Simulation summary

Ga3 In1 O16 V4 in C2, No. 5; SCAN+rVV10 (remark: doubtful: it includes the strain energy of another functional's geometry); excess enthalpy over a mechanical mixture of P2/c InVO₄ and P2/c GaVO₄ 13.37 meV per atom
Br6 Cs2 Ge1 in Fm-3m, No. 225, (110) slab, 3.8 Å film; HSE03; theoretical lowest direct bandgap 2.514 eV